Computed values

We ran DFT (r2SCAN) on Sr₃Ir₂O₇ in P2/c and found that its stiffness coefficient c44 is 93.4 GPa, its stiffness coefficient c55 is 57.2 GPa, its stiffness coefficient c66 is 34.2 GPa, its stiffness coefficient c15 is 20.4 GPa, its stiffness coefficient c25 is -11.6 GPa and its stiffness coefficient c35 is -0.4 GPa.
We ran DFT (r2SCAN) on Bi₆MgO₄(AsO₄)₄ in P1̄ and found that its stiffness coefficient c11 is 139 GPa, its stiffness coefficient c12 is 18.7 GPa, its stiffness coefficient c13 is 37.6 GPa, its stiffness coefficient c22 is 120 GPa, its stiffness coefficient c23 is 42.9 GPa and its stiffness coefficient c33 is 78.6 GPa.